{"formula": "Sc3BO6", "sg": "Cmc2_1, orthorhombic", "xc": "r²SCAN", "rms vibrational amplitude of Sc in the a direction at 298 K [Å]": 0.063, "b-axis RMS displacement of Sc at 298 K [Å]": 0.068, "square root of the c-axis mean-square displacement (MSD) of Sc at 298 K [Å]": 0.063, "rms vibrational amplitude of B in the a direction at 298 K [Å]": 0.069, "b-axis RMS displacement of B at 298 K [Å]": 0.065, "square root of the c-axis mean-square displacement (MSD) of B at 298 K [Å]": 0.060}